r²SCAN with HSE06 band edges predicts that Si substituting for Al (Si_Al) in Al4BaO7 (No. 62) (crystallographic site 8d, x/a = 0.09, y/b = 0.63, z/c = 0.29) (remark: further charges may be stable) has a (-/+) level relative to the valence band maximum of 5.94 eV and a (-/+) level's depth below the conduction band minimum of 0.09 eV.
r²SCAN with HSE06 band edges gives Ho substituting for Sr (Ho_Sr) in O9P2Sr2Ti (No. 9) (position 4a, x/a = 0, y/b = 0.38, z/c = 0.5) (remark: further charges may be stable; 4f levels left out) a (0/+) level relative to the valence band maximum of 3.45 eV and a (0/+) level's depth below the conduction band minimum of 1.09 eV.